According to HSE06, Ca3MgCuSe5 (Imm2) (remark: doubtful: it includes the strain energy of another functional's geometry) has a Mg4CuSe5–Ca4CuSe5 mixing energy (Immm endmembers as reference) of 30.29 meV per atom.

At the r2SCAN level, Ca2Mg2CuSe5 (Imm2) (remark: doubtful: the cell and its end members may not have kept one structure) shows a Mg4CuSe5–Ca4CuSe5 mixing energy (Immm endmembers as reference) of 30.71 meV per atom.